DFT results

## bare monoclinic HfO2(-111), ordered monolayer of the carboxylic acid C11H5F17O2 (R-COOH → RCOO* + H*, R = 1H,1H,2H,2H-perfluorodecyl, H* on a surface anion), 3.44 molecules per nm², 3 per cell
BEEF-vdW on rev-vdW-DF2 geometries results
remark: not checked against measurements
energy change per molecule on reaction of the gas with the uncoated surface (negative if energy is released): -2.74 eV

## Cl-covered Si(100)-p(2×1) with all dimers doubly occupied (one Cl per dimer Si), Hf atom (in HfI3; bonded to 3 I, and to Cl of the surface) of reacted HfI4 (split into ClHfI3 (with Cl from the slab, with no bond to the surface) and I (on Si)), coverage 0.85 per nm²
r2SCAN ΔSCF on r2SCAN+rVV10 geometries results
remark: its lab check passed, but had no case like this; its calibration, in a metal, may not carry over; other products may be lower; less sure for a transition metal in a compound
Hf 4f7/2 binding energy (referenced to the vacuum level of the adsorbate-free surface, calibrated to one measured line): 22.55 eV